First-principles data

rutile TiO2 (P42/mnm), +1.5% uniaxial strain along [001] | WC | energy relative to the unstrained cell: 2.683 meV/atom | uniaxial stress, positive in tension: 5.523 GPa